Within r2SCAN+rVV10//rev-vdW-DF2, the reaction CH3C(CH2)CHC(CH3)CH2O* → dmpd* + O* on Ru(10-11) (dmpd: 2,4-dimethylpentadienyl) (remark: not checked against measurements) is found to have a reaction energy relative to isolated adsorbed species, without coadsorbate interactions of -1.23 eV.